- GaMnSn(100) (space group P4/nmm, #129), t_film = 10.1 Å: DFT-LDA density of states within about 0.2 eV of the Fermi energy 0.531 states/eV per atom, spin polarisation near the Fermi level -37.15 %, max. atomic spin moment m_s 2.449 μB
- Cl6CsRbS (space group F-43m, #216), Se_S center, 1 of 4 replaced: GGA-PBEsol lattice constant a 10.04 Å, average of the 6 shortest interatomic distances from the doping site 2.407 Å, volume change per atom 0.809 %
- Hf3O8W (space group P1, #1): AM05 (remark: doubtful: it includes the strain energy of another functional's geometry) enthalpy of mixing ΔH_mix from the P21/c end members HfO2 and WO2 76.72 meV atom⁻¹
- FeMnNi (space group P3m1, #156): r2SCAN meta-GGA (remark: doubtful: it includes the strain energy of another functional's geometry) enthalpy of formation 0.44 eV per atom
- α-GeSe (space group Pnma): PET-OMat-S (machine-learned potential) (remark: doubtful: it includes the strain energy of another functional's geometry) enthalpy of formation -0.22 eV per atom; vs experimental value: formation enthalpy = -50.3 kJ/mol (298.15 K, fluorine combustion calorimetry)
- ordered Mg0.5Hg0.5Se(11-20) (space group R3m, #160), t_film = 4.3 Å: GGA-PBEsol valence band maximum below the vacuum level 5.87 eV
- BC8 germanium, Sb_Ge center, Sb doping level: 12.5%: AM05 density of states within about 0.4 eV of the Fermi energy 0.352 states/eV per atom
- AlGaS2Se (space group Cm, #8): GGA-PBE CBM effective mass 0.59 m_e
- KO3RbSn2 (space group R-3m, #166): GGA-PBEsol directional harmonic mean hole mass ⟨1/m_h*⟩⁻¹ 0.184 m_e, isotropic shear modulus μ (Hill approximation) 19.94 GPa, polycrystalline Young's modulus (Hill) 49.18 GPa, second-order elastic constant C11 85.34 GPa, second-order elastic constant C12 22.32 GPa, second-order elastic constant C13 5.35 GPa
- MoTa(100) (space group Cmmm, #65), t_film = 11.2 Å: GGA-PBE density of states within about 0.2 eV of the Fermi energy 1.159 states/eV per atom
- cubic potassium hexabromoplatinate(IV), (111) facet, t_film = 5.8 Å: r2SCAN meta-GGA calculated band gap E_g 1.82 eV
- In2AlPSb2 (space group Cm): PBE+D3(BJ) directional harmonic mean hole mass ⟨1/m_h*⟩⁻¹ 0.083 m_e
- Pt3Sc2Si2(010) (space group Pbam, #55), t_film = 13.1 Å: GGA-PBE ⟨d_NN⟩ 2.549 Å, slab thickness between the outermost nuclei 11.56 Å, separation of the closest pair of atoms 2.389 Å
- K3Pd6RbTe8 (space group C2, #5): GGA-PBE enthalpy of formation -0.63 eV per atom
- body-centered tetragonal carbon: r2SCAN meta-GGA CBM effective mass 0.38 m_e; vs experimental value: C (diamond, Fd-3m): electron mass = 0.386 m_e (single crystal, conductivity, time-resolved cyclotron resonance)
- AlB2BaO7Sc (space group R3, #146): GGA-PBE CBM effective mass 0.58 m_e
- BrCl2Rb3 (space group P-6m2, #187), Se_Br center, 1 of 4 replaced: GGA-PBE substitution energy 2.91 eV
- Fe2Si2Y(100) (space group I4/mmm, #139), t_film = 5.9 Å: GGA-PBEsol (remark: doubtful) surface energy γ 2.63 J/m^2
- zinc silicate-II, Va_Zn^{0} center, supercell size: 28 atoms: GGA-PBEsol calculated widest gap in the density of states around E_F 2.936 eV, calculated energy gap between occupied and unoccupied states 0.000 eV; vs experimental value: undoped Zn2SiO4 (willemite, R-3): band gap = 5.4 eV
- HfThSi2O8 (space group I-4m2): GGA-PBEsol longitudinal sound speed in the polycrystalline material 6.624 km s⁻¹, isotropic aggregate V_S 3.368 km s⁻¹, elastic-constant Debye temperature T_D 490.6 K
- MoRuSi (space group F-43m), (110) surface, 10.2 Å film: PET-OMat-S (machine-learned potential) surface energy γ 2.29 J/m^2
- ordered Al0.75In0.25 (space group I4/mmm, #139), Va_In^{0} center, supercell size: 36 atoms: GGA-PBEsol density of states within about 0.4 eV of the Fermi energy 0.450 states/eV per atom
- N5Nb3Zr2 (space group C2/m, #12): SevenNet-0 (machine-learned potential) elastic-constant Debye temperature T_D 481.2 K
- SnSi2Ge3 (space group P3m1), Bi substituting for Si (site 2 of 2), 1 in 8: GGA-PBEsol density of states within about 0.4 eV of the Fermi energy 0.158 states/eV per atom